Cu3Ag2Al4 in Imm2 | EAM (force field) | compression modulus 119 GPa
CaCu3Ge4O12 in Im-3 | B3LYP | compression modulus 217 GPa
HfPdAgIn in F-43m | PBEsol | compression modulus 145 GPa
zincblende BePo | HSE06 | compression modulus 52 GPa
Ba2CrNbO6 in Fm-3m | PBEsol (remark: not the ground state) | compression modulus 174 GPa
Pb4GeTe5 in I4 | PBEsol | compression modulus 42 GPa
Sr4Sn2Bi5 in P2/m | PBEsol | compression modulus 38 GPa
Y3In3Se2S4 in P1 | PET-OMat-S (machine-learned potential) (remark: doubtful: the cells may differ in a second way, such as a distortion that only some of them made, so their differences needn't come from the stated change) | compression modulus 19 GPa